Simulation summary

- CdHgZn2Se2S2 (space group Pm), Bi(Hg) defect, 1 out of 4: PBE (remark: doubtful: it includes the strain energy of another functional's geometry) substitution energy 1.10 eV
- wurtzite InN (space group P63mc), As(N) defect, 1 out of 18: PBEsol substitution energy 1.17 eV
- Ga6N5P (space group Cm), Se(N) defect (site 3 of 5), 1 out of 10: r2SCAN+D3(BJ) substitution energy 2.42 eV
- CdIn2O4 (space group I41/amd), Al(In) defect, 1 out of 8: PBE substitution energy -3.09 eV
- KLaTi2O6 (space group Pmm2), P(O) defect (site 4 of 4), 1 out of 24: MACE-MPA-0 (machine-learned potential) substitution energy 7.01 eV
- NaCrSe2 (space group R-3m), Ti substituting for Cr, 1 in 7: TPSS (remark: doubtful: it includes the strain energy of another functional's geometry) substitution energy -1.17 eV
- RbSn2AsBr2 (space group P-6m2), Se(Br) defect, 1 out of 8: r2SCAN+rVV10 (remark: doubtful) substitution energy 0.99 eV
- Y2Ni2SiTe (space group R3m), La(Y) defect (site 1 of 2), 1 out of 8: MACE-MPA-0 (machine-learned potential) substitution energy 0.11 eV
- Zn2SnGeO6 (space group R3), N(O) defect (4-fold site), 1 out of 24: SevenNet-0 (machine-learned potential) substitution energy 4.10 eV
- 2H-WSe2, Nb(W) defect, 1 out of 8: LDA (remark: doubtful: it includes the strain energy of another functional's geometry) substitution energy -0.75 eV
- MgSb2O6 (space group P42/mnm), F(O) defect (site 1 of 2), 1 out of 24: r2SCAN substitution energy 0.35 eV
- Si4GeC3 (space group P-43m), B substituting for Ge, 1 in 4: PBEsol (remark: doubtful: it includes the strain energy of another functional's geometry) substitution energy -1.90 eV
- ScGe2SbTe5 (space group P3m1), Mg substituting for Sb, 1 in 4: LDA (remark: doubtful: it includes the strain energy of another functional's geometry) substitution energy -1.25 eV
- TiSi3C4 (space group P3m1), In(Si) defect (site 1 of 3), 1 out of 12: PET-OMAD-S (machine-learned potential) substitution energy 3.99 eV
- CaCu5-type YNi5, Sr(Y) defect, 1 out of 6: LDA (remark: doubtful: it includes the strain energy of another functional's geometry) substitution energy 2.27 eV
- InGa3N4 (space group P3m1), Cd(Ga) defect (site 1 of 3), 1 out of 12: r2SCAN (remark: doubtful: it includes the strain energy of another functional's geometry) substitution energy 3.69 eV
- Ti2SiGe (space group Pmmm), Zn(Si) defect, 1 out of 8: AM05 (remark: doubtful: it includes the strain energy of another functional's geometry) substitution energy 0.66 eV
- Ge3Si (space group R3m), Al substituting for Si, 1 in 7: MACE-MPA-0 (machine-learned potential) substitution energy 0.11 eV
- Co2Pd (space group P-3m1), Fe(Co) defect, 1 out of 18: PET-OMat-S (machine-learned potential) substitution energy -0.10 eV
- LaYNb2O8 (space group C2), Ti(Nb) defect (site 2 of 2), 1 out of 4: vdW-DF-cx (remark: doubtful: it includes the strain energy of another functional's geometry) substitution energy 1.41 eV
- BaCaTi2O6 (space group Pmm2), Pb(Ca) defect, 1 out of 4: PBEsol (remark: doubtful: it includes the strain energy of another functional's geometry) substitution energy 4.15 eV
- HfZrTi2N4 (space group Pmmm), W(Zr) defect, 1 out of 4: PBEsol (remark: doubtful) substitution energy 3.24 eV
- Si5C3 (space group Pm), Bi(Si) defect (site 4 of 5), 1 out of 20: PET-OMat-S (machine-learned potential) substitution energy 4.06 eV
- MgHgSeTe (space group R3m), Sb(Se) defect, 1 out of 7: r2SCAN substitution energy 2.43 eV